We ran PBEsol on the (110) face of orthorhombic Zr$_{3}$RhN (#63) (9.4 Å thick) and found that its E$_{vac}$ − E$_{F}$ is 3.32 eV. When the (110) face of cubic TiW$_{2}$Mn (#216) (4.3 Å thick) is calculated with optB86b-vdW, the E$_{vac}$ − E$_{F}$ is 4.58 eV.